Simulation summary

hydroxylated m-HfO2(-111) (2.3 terminal OH and 2.3 μ-OH per nm²), band of the bend of CH bonded to two C and Ru (mixed with the C-C stretch of CH bonded to two C and Ru; the 2nd highest in wavenumber of 4 such; 2 modes per cell) at the reacting site after the step O-H* + Ru(EtCp)(dmpd) → O-Ru(EtCp)* + Hdmpd (dmpd = 2,4-dimethylpentadienyl), cell area 1.3 nm²
functional: r²SCAN+rVV10
remark: such values missed their lab check in r2SCAN+rVV10; the product may have lower forms
harmonic wavenumber of the band's lowest mode: 1215 cm-1
harmonic wavenumber of the band's highest mode: 1232 cm-1

clean Mo(110), band of the bend of CH bonded to two C and two Mo (mixed with the bend of CH bonded to two C and Mo; C-C stretch of CH bonded to two C and Mo; the 4th highest in wavenumber of 7 such; 2 modes per cell) at the reacting site before the step C5H5* + H* → CpH (earlier: CpH dissociates at a bond to H), cell area 1.1 nm²
functional: r²SCAN+rVV10
remark: such values missed their lab check in r2SCAN+rVV10
harmonic wavenumber of the band's lowest mode: 1029 cm-1
harmonic wavenumber of the band's highest mode: 1053 cm-1

amorphous InGaZnO4 with 6.9 OH/nm², band of the bend of OH bonded to Ga and In (the 3rd highest in wavenumber of 4 such; 2 modes per cell) at the reacting site before the step O-H* + O-AlCl2* → (O)2AlCl* + HCl (earlier: AlCl3 monomer binds at O-H and loses Cl as HCl), cell area 1.2 nm²
functional: r²SCAN+rVV10
remark: such values missed their lab check in r2SCAN+rVV10; one small patch, and a learned potential made the glass; other bonds also changed, which the equation doesn't show
harmonic wavenumber of the band's lowest mode: 832 cm-1
harmonic wavenumber of the band's highest mode: 860 cm-1
harmonic wavenumber (as seen by a field normal to the surface): 857 cm-1
harmonic wavenumber (as seen by a field parallel to the surface): 848 cm-1

α-quartz SiO2(10-10) with 7.6 vicinal silanols per nm², band of the antisymmetric C-H stretch of CH3 bonded to Si (6 modes per cell) at the reacting site after the step O-H* + SiMe3(NMe2) → O-SiMe3* + HNMe2, 1.3 nm² cell
functional: r²SCAN+rVV10
remark: such values missed their lab check in r2SCAN+rVV10; the product may have lower forms
harmonic wavenumber of the band's lowest mode: 3092 cm-1
harmonic wavenumber of the band's highest mode: 3128 cm-1

clean W(110), band of the C-C stretch of CH bonded to two C and W (mixed with the bend of CH bonded to two C and W; the higher in wavenumber of 2 such; 2 modes per cell) at the reacting site after the step RuCp2 → Ru(C5H5)* + C5H5*, cell area 1.1 nm²
functional: r²SCAN+rVV10
remark: such values missed their lab check in r2SCAN+rVV10; the product may have lower forms
harmonic wavenumber of the band's lowest mode: 1215 cm-1
harmonic wavenumber of the band's highest mode: 1226 cm-1

β-Si3N4(0001) with 6.0 NH2/nm² and 6.0 NH/nm², band of the antisymmetric deformation of CH3 bonded to C (mixed with the bend of CH bonded to two C and Ru; 3 modes per cell) at the reacting site after the step N-H* + Ru(EtCp)(dmpd) → N-Ru(EtCp)* + Hdmpd (dmpd = 2,4-dimethylpentadienyl), cell area 1.5 nm²
functional: r²SCAN+rVV10
remark: such values missed their lab check in r2SCAN+rVV10; the product may have lower forms
harmonic wavenumber of the band's lowest mode: 1473 cm-1
harmonic wavenumber of the band's highest mode: 1493 cm-1
harmonic wavenumber (as seen by a field normal to the surface): 1477 cm-1
harmonic wavenumber (as seen by a field parallel to the surface): 1487 cm-1

Si0.5Ge0.5(100) dimer row with OH on Si and H on Ge in every dimer, alternating side to side, band of the Si-O stretch of OH bonded to Si (mixed with the bend of OH bonded to Si; motion of the slab's own bonds; the lower in wavenumber of 2 such; 2 modes per cell) at the reacting site before the step O-H* + Hf(NMe2)4 → O-Hf(NMe2)3* + HNMe2, cell area 1.2 nm²
functional: r²SCAN+rVV10
remark: one random arrangement of the alloy
harmonic wavenumber of the band's lowest mode: 796 cm-1
harmonic wavenumber of the band's highest mode: 810 cm-1
harmonic wavenumber (as seen by a field normal to the surface): 809 cm-1
harmonic wavenumber (as seen by a field parallel to the surface): 801 cm-1

OH–Si(111) with one OH on every atop site, band of the bend of OH bonded to Si (mixed with the motion of the slab's own bonds; Si-O stretch of OH bonded to Si; 9 modes per cell), cell area 1.2 nm²
functional: r²SCAN+rVV10
remark: an idealized termination
harmonic wavenumber of the band's lowest mode: 905 cm-1
harmonic wavenumber of the band's highest mode: 943 cm-1

OH-terminated α-Al2O3(1-102) with 4.1 terminal OH nm⁻² and 4.1 bridging OH nm⁻², band of the symmetric C-H stretch of CH3 bonded to Si (3 modes per cell) at the reacting site after the step O-H* + SiMe3(NMe2) → O-SiMe3* + HNMe2, cell area 1.2 nm²
functional: r²SCAN+rVV10
remark: such values missed their lab check in r2SCAN+rVV10; the product may have lower forms
harmonic wavenumber of the band's lowest mode: 2968 cm-1
harmonic wavenumber of the band's highest mode: 3002 cm-1

mixed adlayer of H2S, SH and H on sphalerite-structure ZnS(110), formed by adsorbing one molecule per top-layer Zn and dissociating a third of the molecules, band of the rock of SH2 bonded to Zn (mixed with the wag of SH2 bonded to Zn; 2 modes per cell) at the reacting site after the step S-H* + SiMe3(NMe2) → S-SiMe3* + HNMe2, cell area 1.2 nm²
functional: r²SCAN+rVV10
remark: the product may have lower forms
harmonic wavenumber of the band's lowest mode: 612 cm-1
harmonic wavenumber of the band's highest mode: 640 cm-1

clean Ru(0001), band of the twist of CH2 bonded to C and three Ru (mixed with the rock of CH3 bonded to C; 2 modes per cell) at the reacting site after the step ZnEt* → Zn* + Et* (earlier: ZnEt2 dissociates at its bond to Et), cell area 1.0 nm²
functional: r²SCAN+rVV10
remark: such values missed their lab check in r2SCAN+rVV10; the product may have lower forms
harmonic wavenumber of the band's lowest mode: 1350 cm-1
harmonic wavenumber of the band's highest mode: 1363 cm-1

clean Ir(111), band of the C-C stretch of CH bonded to two C and Ru (mixed with the C-C stretch of CH2 bonded to two C; bend of CH bonded to two C and Ru; the higher in wavenumber of 2 such; 2 modes per cell) at the reacting site after the step Ru(EtCp)2 → C14H17Ru* + H* (Ru(EtCp)2 dissociates at a C-H bond of an ethyl's CH3), cell area 1.0 nm²
functional: r²SCAN+rVV10
remark: such values missed their lab check in r2SCAN+rVV10; the product may have lower forms
harmonic wavenumber of the band's lowest mode: 1483 cm-1
harmonic wavenumber of the band's highest mode: 1495 cm-1